Calculated properties

When AuAgBr4 (C2/c) is calculated with r²SCAN+rVV10, the Au–Br nearest-neighbor distance is 2.46 Å and the Ag–Br nearest-neighbor distance is 2.79 Å.
We ran r²SCAN on Sc6As2P3S (C2/m) and found that its Sc–P nearest-neighbor distance is 2.63 Å, its Sc–As nearest-neighbor distance is 2.69 Å and its Sc–S nearest-neighbor distance is 2.69 Å.
When NiTi4Si (P4/mcc) is calculated with r²SCAN, the shortest Ni–Ni bond length is 2.46 Å, the shortest Si–Si bond length is 2.46 Å and the Ti–Ni nearest-neighbor distance is 2.58 Å.
We ran r²SCAN on SnInHf4 (Cmmm) and found that its Hf–In nearest-neighbor distance is 3.04 Å and its Hf–Sn nearest-neighbor distance is 3.04 Å.
When SnLiKF4 (P21/m) is calculated with r²SCAN, the Li–F nearest-neighbor distance is 1.80 Å, the Sn–F nearest-neighbor distance is 2.07 Å and the K–F nearest-neighbor distance is 2.61 Å.
We ran r²SCAN on Fe9Sc2Y (R-3m) and found that its shortest Fe–Fe bond length is 2.46 Å, its Sc–Fe nearest-neighbor distance is 2.91 Å and its Y–Fe nearest-neighbor distance is 2.92 Å.
When Au6Cu6Ca (Immm) is calculated with r²SCAN, the shortest Cu–Cu bond length is 2.56 Å, the Cu–Au nearest-neighbor distance is 2.63 Å and the Ca–Au nearest-neighbor distance is 2.99 Å.
We ran r²SCAN+rVV10 on Bi2CaS4 (R-3m) and found that its Bi–S nearest-neighbor distance is 2.72 Å and its Ca–S nearest-neighbor distance is 2.83 Å.
When MnVP2O8 (P1) is calculated with r²SCAN+U, the P–O nearest-neighbor distance is 1.49 Å, the V–O nearest-neighbor distance is 1.81 Å and the Mn–O nearest-neighbor distance is 1.88 Å.
When ZnPdZrHf (P4mm) is calculated with r²SCAN, the Hf–Pd nearest-neighbor distance is 2.78 Å, the Hf–Zn nearest-neighbor distance is 2.85 Å and the Zr–Zn nearest-neighbor distance is 2.89 Å.
When rutile-type CaBr2 is calculated with r²SCAN+rVV10, the Ca–Br nearest-neighbor distance is 2.88 Å.
We ran r²SCAN+U on NpPaCr2O8 (C2) and found that its Cr–O nearest-neighbor distance is 1.97 Å, its Np–O nearest-neighbor distance is 2.00 Å and its Pa–O nearest-neighbor distance is 2.15 Å.
We ran r²SCAN on Pt2MgBa2 (Ibam) and found that its Mg–Pt nearest-neighbor distance is 2.69 Å and its Ba–Pt nearest-neighbor distance is 3.09 Å.
We ran r²SCAN+rVV10 on Cu2C4N2H3SCl (P-1) and found that its C–H nearest-neighbor distance is 1.08 Å, its C–N nearest-neighbor distance is 1.34 Å, its C–S nearest-neighbor distance is 1.74 Å, its Cu–N nearest-neighbor distance is 1.94 Å and its Cu–Cl nearest-neighbor distance is 2.48 Å.
When Pd3SrSb (Imma) is calculated with r²SCAN, the Pd–Sb nearest-neighbor distance is 2.61 Å and the Sr–Pd nearest-neighbor distance is 3.23 Å.
When bcc Pt is calculated with r²SCAN, the shortest Pt–Pt bond length is 2.72 Å.